Calculated properties

| crystal | space group | method | remark | enthalpy of mixing ΔH_mix from the I41/a end members ScTaO4 and ScNbO4 [meV per atom] |
|---|---|---|---|---|
| ordered ScTa0.5Nb0.5O4 | #82 | MACE-MPA-0 (machine-learned potential) | doubtful: the cell and its end members may not have kept one structure | -0.091 |